Simulation summary

PET-OMAD-S (machine-learned potential) gives monoclinic SnGe₂Si₉ (space group Cm) a G_Hill of 43.12 GPa, an E_VRH of 109.2 GPa, a Poisson's ratio (Voigt–Reuss–Hill average) of 0.266, an empirically predicted hardness HV of 6.510 GPa, a longitudinal acoustic velocity (polycrystalline average) of 6.370 km s⁻¹ and an isotropic aggregate VS of 3.596 km s⁻¹.